First-principles data

HSE06 at r²SCAN's lattice run on HfO₂ (hafnia) in Pca2₁, C_O-C_O pair, charge 0, at a 4-fold site of O, C1 symmetry, local vibrational mode: the highest of 2, mainly a stretch of C-C (remark: its lab check passed, but had no case like this) finished: harmonic vibrational frequency = 1403 1/cm
PBEsol at r²SCAN's lattice run on 4H-silicon carbide, P_Si-S_C pair, 4H polytype, charge +1, Cs symmetry, local vibrational mode: the highest of 3, mostly of atoms other than the defect's P, in a phonon gap (remark: its lab check passed, but had no case like this) finished: harmonic vibrational frequency = 683 1/cm
rev-vdW-DF2 run on β-Si₃N₄(0001) functionalized with NH₂ at 6.0/nm² and NH at 6.0/nm², band of the symmetric N-H stretch of weakly hydrogen-bonded NH2 bonded to Si (one mode per cell) at the reacting site after the step N-H* + N-HfCl3* → (N)2HfCl2* + HCl (earlier: HfCl4 binds at N-H and loses Cl as HCl), 1.5 nm² cell (remark: such values missed their lab check in r2SCAN+rVV10; the product may have lower forms) finished: harmonic frequency = 3447 1/cm
PBEsol at r²SCAN's lattice run on hexagonal gallium nitride, B_Ga-Ca_Ga pair, charge 0, Cs symmetry, local vibrational mode: the highest of 9, mainly a stretch of N-B finished: harmonic vibrational frequency = 1091 1/cm